Calculated properties

| crystal | symmetry | case | theory | calculated E$_{gap}$ [eV] |
|---|---|---|---|---|
| CsMnNiCl6 | P312 | - | v2-sregTM | 0.00 |
| SiH$_8$ | No. 119 | under 0.5 GPa pressure | GW (G0W0@r2SCAN) | 11.06 |